Q: What does DFT-r2SCAN give for an O atom (neighbours Ga at 1.85 Å (which has 4 O), Zn at 1.97 Å (4 O), Zn at 1.98 Å (4 O); 6.16 Å from the defect) at an O vacancy holding one H (charge 0; as H on metal; the missing O was bonded to 3 In and 1 Zn; nearest metals In at 2.1 Å, Zn at 2.3 Å, In at 2.5 Å, In at 2.8 Å and Ga at 3.0 Å) in InGaZnO₄ (amorphous) (remark: not checked against measurements; a learned potential made the glass; this form is never the stable one in HSE06)?
A: The isotropic ¹⁷O hyperfine constant a_iso is -66.9 MHz, the principal ¹⁷O hyperfine coupling constant of smallest magnitude is -56.1 MHz, the oxygen-17 principal hyperfine parameter A of intermediate magnitude is -56.5 MHz and the largest-magnitude ¹⁷O A-tensor principal component is -88.3 MHz.

Task: estimate the LAK on r²SCAN geometries result for an O atom (neighbours Ga at 1.85 Å (which has 4 O), Ga at 1.85 Å (3 O), Zn at 2.04 Å (4 O); 2.52 Å from the defect) at an O vacancy (charge +1; the missing O was bonded to 2 Ga and 2 Zn; nearest metals Ga at 1.7 Å, Zn at 2.0 Å, Ga at 2.5 Å, Zn at 2.7 Å and Zn at 2.9 Å) in amorphous Ga-Zn mixed oxide with a molar Ga-to-Zn ratio of 1:1 (remark: not checked against measurements; a learned potential made the glass; this form is never the stable one in HSE06).
Answer: isotropic ¹⁷O hyperfine constant a_iso -87.0 MHz, principal ¹⁷O hyperfine coupling constant of smallest magnitude -75.0 MHz, oxygen-17 principal hyperfine parameter A of intermediate magnitude -76.0 MHz and largest-magnitude ¹⁷O A-tensor principal component -109 MHz